First-principles data

an isolated pair of neutral Si and Nb atoms, lowest electronic state found, the interaction energy over the bare nuclei's repulsion
functional: scalar-relativistic r²SCAN
remark: not checked against measurements
screening function at r = 1.1 Å: 0.00912
screening function at r = 1.2 Å: 0.00626
screening function at r = 1.3 Å: 0.00425
screening function at r = 1.4 Å: 0.00283
screening function at r = 1.5 Å: 0.00181
screening function at r = 1.6 Å: 0.00101

reduced-density amorphous InGaZnO4 (ρ = 5.53 g cm⁻³), O atom (bonded to 1 Ga and 2 Zn; 1.88 Å from the defect) at an O vacancy holding two H (charge +2; as one H on metal and a hydroxyl; the missing O was bonded to 4 In; nearest metals In at 2.3 Å, In at 2.3 Å, In at 2.3 Å, In at 2.6 Å and Ga at 3.6 Å)
functional: r²SCAN
remark: such values missed their lab check; a learned potential made the glass; the sign means little, as η is near 1
nuclear quadrupole coupling constant C_Q of ¹⁷O: -2.97 MHz
ηQ: 0.94

amorphous In-Ga mixed oxide with a molar In-to-Ga ratio of 3:1, O atom (of a hydroxyl; neighbours In at 2.13 Å (which has 6 O), Ga at 2.20 Å (5 O), In at 2.25 Å (5 O); H at 0.972 Å; 0.97 Å from the defect) at interstitial H (charge +1; as a hydroxyl; nearest metals In at 2.8 Å, Ga at 2.9 Å, In at 2.9 Å, In at 3.1 Å and In at 3.1 Å)
functional: r²SCAN ΔSCF
remark: a learned potential made the glass; includes a lasting rearrangement of the glass; without the cell's charged background, about 0.2 eV higher per unit of positive charge
ΔBE(O 1s) relative to the O mean in the defect-free film: 1.56 eV

4H-SiC, silicon vacancy, 4H polytype, charge -2, spin 1, on the quasi-cubic site of Si, about Cs symmetry, nucleus: C with 4 Si at 1.88 to 1.89 Å, 3.13 Å from the atom with the most spin
functional: HSE
remark: not fully relaxed
A_iso(¹³C): -9.78 MHz
anisotropic ¹³C HFC A_aniso (A∥ = A_iso + 2A_aniso): -1.00 MHz
spin-up minus spin-down electron count in the atom's Voronoi cell: 0.038 electrons
net s-electron spin within the atom's projector augmented-wave sphere: -0.002 electrons
p-orbital spin population in the atom's PAW sphere: 0.026 electrons

the reaction Al(N(CH3)2)Br* → Al(N(CH3)2)* + Br* on Al-terminated Al3Ta(110)
functional: rev-vdW-DF2
Al-Br bond length in the transition state (breaking bond): 3.55 Å
ν‡ (magnitude of the imaginary frequency, fixed slab): 31 cm-1
net QTAIM charge on the adsorbate in the transition state: -0.98 e
ZPVE correction to the forward barrier height: -0.02 eV

cyclo[C(CH2CH3)(SiI)CHCHCHCH](ad) → C2H5C5H4(ad) + SiI(ad) step on the Si termination of IrSi(011) (unit cell with b < a < c)
functional: RPBE//rev-vdW-DF2
remark: not checked against measurements; an adsorbate has partly split
reaction energy with each species adsorbed separately: -0.14 eV

a-SiO2 after densification, reaction Si-O + H2O → Si-OH + H-O of one molecule with one Si-O bond, at one 1.61 Å bond picked as typical, with the attacked Si bonded to 4 O, and the leaving O to 2 Si at an angle of 143° to the bond
functional: PBE0-D3(BJ) on r²SCAN+rVV10 geometries
remark: not checked against measurements; the glass is a bond-switching model; other bonds change too
energy of the pre-reaction complex relative to the gas-phase molecule and the bare glass: 0.47 eV

H-terminated Ge0.875Sn0.125(001)-(2×1) at the in-plane lattice parameter of Ge (−1.9% strain), reaction H* + H* → H2(g) (recombinative desorption) at the two atoms of one dimer (Ge-H and Ge-H), 2.56 nm² cell
functional: HSE06-D3(BJ)//r²SCAN+rVV10
remark: not checked against measurements; one random arrangement of the alloy
reaction energy including product desorption: 1.29 eV
reaction energy to the adsorbed products, before desorption: 1.20 eV
desorption energy of the gas-phase product: 0.08 eV